| Crystal | Symmetry | Case | Functional | Remark | Lowest Γ-point phonon frequency excluding acoustic modes (imaginary reported as negative) [cm⁻¹] |
|---|---|---|---|---|---|
| KAgCaSeS | P-1, triclinic | - | PET-MAD-S 1.6 (machine-learned potential) | - | 37.54 |
| Ti₃NbC₂N₂ | Cmmm, orthorhombic | - | MACE-MPA-0 (machine-learned potential) | - | 137.3 |
| NiWSe₄ | P2/c, monoclinic | - | DFT-PBEsol | - | 44.80 |
| MnPb | P213 | - | PET-OMat-S (machine-learned potential) | - | 23.27 |
| NiAs-type niobium monosulfide | - | biaxial ε∥ = -3%, (10-10) plane | vdW-DF3-opt1 | - | 158.1 |
| GaB₃As₃Bi | P3m1, trigonal | - | BLYP | - | 57.01 |
| Cu2O | Pn-3m | +1.5% shear strain between [110] and [001] | DFT-PBEsol | - | 67.13 |
| TiSe₂Cl₂ | P-1, triclinic | in the ZrSe₂Cl₂ lattice | PET-OMAD-S+D3(BJ) (machine-learned potential) | - | 59.77 |
| MgZrIrIn | F-43m, cubic | biaxial ε∥ = -1.5%, (001) plane | DFT (r2SCAN) | - | 131.1 |
| Mg₂ScSn | P4/mmm, tetragonal | at 6 GPa | HISS | - | 166.3 |
| Tb₂B | R-3m, rhombohedral | - | SevenNet-l3i5 (machine-learned potential) | doubtful: it relaxed to a cell whose proportions differ from the given one's by over 8% | 72.73 |
| Zr2WTa3 | R-3m | - | PET-OMat-S (machine-learned potential) | - | 86.20 |
| ordered Mg₀.₂Cd₀.₈O | I-4, tetragonal | -0.75% strain applied along the [001] axis | DFT-PBEsol | - | 77.28 |
| ordered ZnS₀.₂₅Te₀.₇₅ | Amm2, orthorhombic | - | hybrid DFT (HSE06) | - | 45.71 |
| antiperovskite Ca₃SnO | - | -4.5% strain applied along the [111] axis | AM05+SOC | - | 109.3 |
| Ta₂GaC MAX phase | - | - | DFT (r2SCAN) | - | 63.78 |